tetragonal SrTiO3(001), SrO-ended, hydroxylated and restructured, bearing OH bridged between two Sr as well as lattice OH, with 3.3 OH nm⁻² replaced by Br, surface area of 1.21 nm² per cell
functional: r²SCAN+rVV10
remark: from a provisional projection
mean Br-Sr ICOHP (added Br bonded to 2 Sr): -1.05 eV
mean Br-Sr bond order ICOBI (added Br bonded to 2 Sr): 0.18